r2SCAN+rVV10 run on hydroxylated α-cristobalite SiO2(101) (single silanols, 4.9 OH/nm²), reaction O-H* + SiCl4 + MeNH2 → O-SiCl3* + MeNH2·HCl (first ligand exchange), 1.63 nm² cell finished: change in the cell's outward dipole (after the step, with any gaseous product gone, from the surface before the step) = 0.09 e Å